DFT results

r²SCAN ΔSCF on r²SCAN+rVV10 geometries gives a surface Al atom (bonded to 4 O; 3.0 Å below the adsorbate-free surface's top heavy atom) beside reacted Hf(NEtMe)4 (turned into C12H33HfN4 (with H from the slab, on O)) on amorphous Al$_2$O$_3$ bearing 7.2 OH groups per square nanometer (surface coverage 0.45 nm⁻²) (remark: its lab check passed, but had no case like this; one small patch, and a learned potential made the glass; the surface is metastable, as it has a lower form; other products may be lower) an E$_B$(Al 2p3/2) − E$_B$(substrate Al 2p3/2) of 0.10 eV, an initial-state contribution to the Al 2p3/2 core-level shift relative to the substrate peak of -0.01 eV and an Al 2p3/2 final-state shift vs. the substrate line of 0.11 eV.
PBEsol ΔSCF on r²SCAN+rVV10 geometries predicts that a surface Al atom (bonded to 6 Ni and 4 Al, and to Br of the adsorbate; 0.1 Å above the adsorbate-free surface's top heavy atom; one of 2 alike) beside reacted SiBr4 (split into Br3Si (on Al and Ni) and Br (on Al and Ni)) on clean NiAl(110) (surface coverage 1.08 nm⁻²) (remark: its lab check passed, but had no case like this; other products may be lower) has an E$_B$(Al 2p3/2) − E$_B$(substrate Al 2p3/2) of 0.34 eV.
PBEsol ΔSCF on r²SCAN+rVV10 geometries predicts that a surface Al atom (bonded to 6 Ru and 2 Al, and to F of the adsorbate; level with the adsorbate-free surface's top heavy atom; one of 2 alike) beside reacted NF3 (split into N (on Al and Ru) and 3 × F (on Al and Ru)) on bare RuAl(110) (coverage 1.00 per nm²) (remark: its lab check passed, but had no case like this; other products may be lower) has an E$_B$(Al 2p3/2) − E$_B$(substrate Al 2p3/2) of 0.62 eV.
HSE06 ΔSCF on r²SCAN+rVV10 geometries predicts that a surface Al atom (bonded to 3 N, and to N of the adsorbate; 0.1 Å below the adsorbate-free surface's top heavy atom) beside intact adsorbed NF3 on clean AlN(10$\bar{1}$0) (surface coverage 1.08 nm⁻²) (remark: its lab check passed, but had no case like this; at best metastable, as a reacted form is lower) has an E$_B$(Al 2p3/2) − E$_B$(substrate Al 2p3/2) of 0.85 eV.
PBEsol ΔSCF on r²SCAN+rVV10 geometries gives an Al atom (bonded to 2 C and Cl, and to Co of the surface) of intact adsorbed AlMe2Cl on bare CoSi2(111), ending in a Si-Co-Si trilayer (coverage 0.91 per nm²) (remark: not checked against measurements; at best metastable, as a reacted form is lower) a chemical shift of the aluminum 2p3/2 binding energy relative to aluminum bound to 2 C and Cl in vapour-phase dimethylaluminium chloride, after adding the work function that the surface has before adsorption of -2.67 eV.
r²SCAN ΔSCF on r²SCAN+rVV10 geometries gives an Al atom (in AlCl2; bonded to 2 Cl, and to 3 Ru of the surface) of reacted AlCl3 (split into AlCl2 (on Ru) and Cl (on Ru)) on bare Ru(0001) (coverage 0.99 per nm²) (remark: not checked against measurements; other products may be lower) a work-function-corrected Al 2p3/2 binding energy shift vs. Al with 3 bonded Cl neighbours in AlCl$_3$ vapour (Φ of the adsorbate-free surface added) of -4.61 eV, an Al 2p3/2 BE shift due to initial-state effects, relative to Al with bonds to 3 Cl in AlCl$_3$ vapor, with the adsorbate-free surface's WF added of -1.29 eV and an Al 2p3/2 binding-energy shift due to final-state effects, relative to aluminum bonded to 3 chlorine atoms in gaseous AlCl$_3$, after adding the work function of the surface without adsorbates of -3.32 eV.
PBEsol ΔSCF on r²SCAN+rVV10 geometries gives an Al atom (in C2H5Al; bonded to 2 C, and to 2 O of the surface) of the adsorbed product of the step O-AlMe2* + H → O-AlMe(CH2)* + H2 (earlier: AlMe3 monomer binds at O-H and loses Me as CH4) on α-cristobalite SiO2(101) with 4.9 single silanols per nm² (coverage 0.61 per nm²) (remark: not checked against measurements; the product may have lower forms) an Al 2p3/2 CLS (ref. Al bonded to 3 C in TMAl gas) of -0.19 eV.
HSE06 ΔSCF on r²SCAN+rVV10 geometries predicts that an Al atom (in C2H6Al; bonded to 2 C, and to 2 O of the surface) of reacted AlMe3 (split into C2H6Al (on Hf and O) and CH3 (on Hf)) on clean (001) face of HfO$_2$ in the monoclinic phase (surface coverage 0.95 nm⁻²) (remark: not checked against measurements; the surface is metastable, as it has a lower form; other products may be lower) has an Al 2p3/2 CLS (ref. Al bonded to 3 C in TMAl gas) of -0.52 eV.